Computed values

Task: estimate the r2SCAN+rVV10 result for the reaction Si-H + HCl → Si-Cl + H2 of one molecule with one Si-H bond in amorphous hydrogenated silicon carbonitride (a-SiCN:H) containing 21 at.% hydrogen (Si46N32C26H28 model) (one 1.5 Å bond taken as typical, bond lengths at the attacked Si: 1.50 Å to H and 1.82, 1.84, 1.88 Å to C, outgoing H attached to 1 Si) (remark: the glass is a bond-switching model; this glass's gap and easiest reactions may be those of defects).
Answer: zero-point correction to the reaction energy (from the free gas and the empty glass, with the by-product removed to the gas) -0.10 eV

Q: What does r2SCAN+rVV10 give for the reaction O-H* + Zr(NMe2)4 → O-Zr(NMe2)3* + HNMe2 (first ligand exchange) on hydroxylated anatase TiO2(001), with 4.7 terminal OH per nm² (1.28 nm² cell) (remark: other bonds change too)?
A: The zero-point correction to the reaction energy (from the separated reactants to the separated products) is 0.06 eV.

Task: estimate the r2SCAN+rVV10 result for the reaction W-O + H2 → W-H + H-O of one molecule with one W-O bond in WO3 (amorphous) (at one 1.7 Å bond picked for a low product, with the attacked W bonded to 4 O, and the leaving O to 1 W) (remark: a learned potential made the glass; other bonds change too; its cells are open ones, with large voids; reducing the cations instead may be far more favourable; the attacked bond doesn't fully break).
Answer: zero-point correction to the reaction energy (from the free gas and the empty glass) 0.22 eV

Q: What does r2SCAN+rVV10 give for the reaction In-O + HF → In-F + H-O of one molecule with one In-O bond in amorphous InGaZnO4 (at one 2.2 Å bond picked for a low transition state, with the attacked In bonded to 5 O, and the leaving O to 2 Zn and 2 In at angles of 103°, 104° and 105° to the bond) (remark: a learned potential made the glass; other bonds change too; the molecule falls apart with no barrier; includes a lasting rearrangement of the glass)?
A: The zero-point correction to the reaction energy (from the free gas and the empty glass) is 0.11 eV.

Task: estimate the r2SCAN+rVV10 result for the reaction O-Ru(C5H5)* + H2O → O-Ru(OH)* + CpH (co-reactant's ligand exchange; following O-H* + RuCp2 → O-Ru(C5H5)* + CpH; the grafted Ru is bonded to one O and one OH of the surface) on α-cristobalite SiO2(101) with 4.9 single Si-OH groups per nm² (lateral cell area of 1.63 nm²) (remark: the product has a lower form).
Answer: zero-point correction to the reaction energy (from the separated reactants to the separated products) 0.02 eV

Task: estimate the r2SCAN+rVV10 result for the etch step ClF3(g) → ClF (on 1 N) + 2 F (each on 1 Ga) (ClF3 breaking its Cl-F bond) on bare GaN(10-10) (0.99 nm² cell) (remark: the path was followed in a higher electronic state).
Answer: zero-point correction to the reaction energy (from the separated reactants to the product) -0.02 eV

Q: What does r2SCAN+rVV10 give for the reaction Ta-N + HCl → Ta-Cl + H-N of one molecule with one Ta-N bond in amorphous Ta3N5 (at one 2 Å bond picked for a low transition state, with the attacked Ta bonded to 5 N, and the leaving N to 3 Ta at angles of 113° and 137° to the bond) (remark: a learned potential made the glass; other bonds change too; the molecule splits at another bond first; the attacked bond doesn't fully break)?
A: The zero-point correction to the reaction energy (from the free gas and the empty glass) is 0.16 eV.

Task: estimate the r2SCAN+rVV10 result for the reaction GaCl2* + H* → GaCl* + HCl(g) (elimination from an adsorbed fragment; the group's Cl leaves with the other site's H) at two bonded surface atoms (In-H and N-GaCl2) on otherwise uncovered (10-10) surface of InN (lateral cell area of 1.61 nm²) (remark: the surface rearranged as it relaxed).
Answer: zero-point correction to the reaction energy (to the separated products) -0.03 eV

Task: estimate the r2SCAN+rVV10 result for the etch step (*Si)2SiBr2 + Br(g) → (*Si)SiBr3 + *Si• (Br• breaking the Si-Si back bond; once the site has reacted with 1 HBr) on Si(100)-(2×1) surface with every surface dimer terminated by one H per atom (A = 1.18 nm² per surface cell) (remark: the path was followed in a higher electronic state; without the halogen atom's spin-orbit coupling).
Answer: zero-point correction to the reaction energy (from the separated reactants to the product) 0.01 eV

Task: estimate the r2SCAN+rVV10 result for the ligand transfer F* + SiCl4 → Cl* + SiFCl3, which hands Cl to a top Ga atom (originally bonded to 5 F; already with 2 Cl in place of as many F) on (01-12) GaF3 at the fivefold site (A = 2.01 nm² per surface cell) (remark: other bonds change too; the ligand ends on another atom).
Answer: zero-point correction to the reaction energy (from the separated reactants to the separated products) 0.00 eV

Task: estimate the r2SCAN+rVV10 result for the reaction N-H* + N-Al(NH2)2* → (N)2Al(NH2)* + NH3 (condensation; following N-H* + AlMe3 → N-AlMe2* + CH4 and then N-AlMe2* + NH3 → N-AlMe(NH2)* + CH4 and then N-AlMe(NH2)* + NH3 → N-Al(NH2)2* + CH4; the grafted Al is bonded to one N and one NH2 of the surface) on AlN(10-10) with every surface Al capped by one NH2 and every surface N by one H (lateral cell size 0.93 nm²) (remark: may be largely strain).
Answer: zero-point correction to the reaction energy (to the separated products) -0.11 eV

Task: estimate the r2SCAN+rVV10 result for the etch step (*P)2(*PH)GaCl → the surface without it + GaCl(g) (GaCl leaving; once the site has reacted with 1 HCl) on bare GaP(110) surface (A = 1.25 nm² per surface cell).
Answer: zero-point correction to the reaction energy (to the separated products) -0.07 eV

Q: What does r2SCAN+rVV10 give for the reaction Al-O + HF → Al-F + H-O of one molecule with one Al-O bond in amorphous LaAlO3 (at one 1.76 Å bond picked for a low transition state, with the attacked Al bonded to 4 O, and the leaving O to 1 Al and 3 La at angles of 84°, 123° and 131° to the bond) (remark: a learned potential made the glass; other bonds change too; the molecule falls apart with no barrier; the attacked bond doesn't fully break)?
A: The zero-point correction to the reaction energy (from the free gas and the empty glass) is 0.10 eV.

Q: What does r2SCAN+rVV10 give for the etch step (*N)SiF3 + H2O(g) → *NH + SiF3(OH)(g) (H2O breaking the last Si-N back bond; once the site has reacted with 2 HF) on Si3N4 (amorphous, surface NH2: 4.3 nm⁻², surface NH: 4.3 nm⁻²) (four-coordinate Si site, Si-F = 1.58/1.58/1.58 Å and Si-N = 1.67 Å in the initial state, 1.67 Å bond dissociates, 1.16 nm² periodic cell) (remark: its edge-sharing tetrahedra may be unusually reactive; one patch of a glass that a learned potential made; one site of one small amorphous model; the surface is metastable, as it has a lower form)?
A: The zero-point correction to the reaction energy (from the separated reactants to the separated products) is 0.04 eV.

Q: What does r2SCAN+rVV10 give for the ligand transfer O* + BF3 → O-BF2* + F*, which hands F to a top Al atom (originally bonded to 3 O) on bare (0001) surface of α-Al2O3 (A = 1.37 nm² per surface cell) (remark: other bonds change too)?
A: The zero-point correction to the reaction energy (from the separated reactants to the product) is 0.00 eV.

Q: What does r2SCAN+rVV10 give for the etch step *SbH2 + *SbH → *Sb + SbH3(g) (SbH3 forming from SbH2 and a neighbouring SbH; once the site has reacted with 3 HCl) on bare GaSb(110) (1.58 nm² cell) (remark: other bonds change too; the initial surface may have a lower form)?
A: The zero-point correction to the reaction energy (to the separated products) is -0.04 eV.

Task: estimate the r2SCAN+rVV10 result for the reaction ZnEt2 → ZnEt* + Et* (dissociative adsorption) on Pt(111) clean surface (lateral cell area of 1.07 nm²) (remark: its electronic state is in doubt).
Answer: zero-point correction to the reaction energy (from the separated reactants to the product) 0.02 eV

Task: estimate the r2SCAN+rVV10 result for the etch step (*Ge)(*GeH)GeCl2 + Cl(g) → (*GeH)GeCl3 + *Ge• (Cl• breaking the Ge-Ge back bond; once the site has reacted with 1 HCl) on Ge(110) with one H on each top Ge atom (A = 1.36 nm² per surface cell) (remark: without the halogen atom's spin-orbit coupling).
Answer: zero-point correction to the reaction energy (from the separated reactants to the product) 0.03 eV

Q: What does r2SCAN+rVV10 give for the etch step *TaCl2 + *Cl → TaCl3(g) (the Ta is an adatom, and takes Cl from the terrace) on Ta(110) with 0.8 Cl/nm² on the terrace (A = 1.23 nm² per surface cell)?
A: The zero-point correction to the reaction energy (to the separated products) is -0.04 eV.

Q: What does r2SCAN+rVV10 give for the etch step (*Cl)2(*O)2(*OH)InCl → the surface without it + InCl3(g) (InCl3 leaving; once the site has reacted with 3 HCl) on adsorbate-free bixbyite In2O3(111) (1.78 nm² slab model) (remark: other bonds change too)?
A: The zero-point correction to the reaction energy (to the separated products) is -0.02 eV.

Task: estimate the r2SCAN+rVV10 result for the etch step CF3I(g) → CF3 (near the surface, with no covalent bond to it) + I (on 2 Ni) (CF3I breaking its C-I bond) on bare NiO(100) surface (A = 1.38 nm² per surface cell) (remark: no Hubbard U; the product is barely a minimum).
Answer: zero-point correction to the reaction energy (from the separated reactants to the product) -0.01 eV

Q: What does r2SCAN+rVV10 give for the reaction Si-N + H2 → Si-H + H-N of one molecule with one Si-N bond in amorphous Hf2Si2O5N2 (at one 1.68 Å bond picked as typical, with the attacked Si bonded to 2 O and 2 N, and the leaving N to 2 Si and 1 Hf at angles of 126° and 134° to the bond) (remark: a learned potential made the glass; the attacked bond doesn't fully break)?
A: The zero-point correction to the reaction energy (from the free gas and the empty glass) is 0.28 eV.

Q: What does r2SCAN+rVV10 give for the reaction Hf-O + H2 → Hf-H + H-O of one molecule with one Hf-O bond in HfAl2O5 (amorphous) (one site picked for a low TS, d(Hf–O) = 2.09 Å, CN(attacked Hf) = 6 O, CN(leaving O) = 2 Al + 1 Hf, angles to the bond at O = 99°, 111°) (remark: a learned potential made the glass; other bonds change too; the attacked bond doesn't fully break)?
A: The zero-point correction to the reaction energy (from the free gas and the empty glass) is 0.28 eV.

Q: What does r2SCAN+rVV10 give for the etch step *InCl2 + Cl2(g) → *InCl2-Cl + Cl (on 1 As and 1 In), where Cl is shared with In (Cl2 splitting its Cl-Cl bond; once the site has reacted with 2 Cl2) on bare In0.5Ga0.5As(110) surface (A = 1.46 nm² per surface cell) (remark: a surface atom is also pulled from its site; the alloy is an ordered stand-in; the reacting atom has left the lattice)?
A: The zero-point correction to the reaction energy (from the separated reactants to the product) is 0.01 eV.